The (0001) surface plane of rh-indium oxide (7.3 Å thick film) was studied in DFT-PBEsol, where its ionization potential equals 6.7 eV. In experiments on In2O3 (Ia-3), the ionisation energy is 8.15 eV.
Within DFT (r2SCAN), the (0001) surface plane of hexagonal molybdenum disilicide (11.0 Å thick film) is found to have a work function of 4.1 eV. Experimentally, MoSi2 (I4/mmm) has a work function of 4.73 eV.